{"formula": "Sb substituting for one Ti atom 4.2 Å beneath the Si-terminated (021) surface of C49-TiSi2", "case": "axes a < c < b", "xc": "rev-vdW-DF2", "remark": "this method missed its lab check on pure metals; the real surface would probably be partly covered by its own adatoms", "substitutional impurity formation energy (μ_Sb set by gaseous SbH3 minus 3/2 H2, μ_Ti by bulk solid Ti) [eV]": 4.31}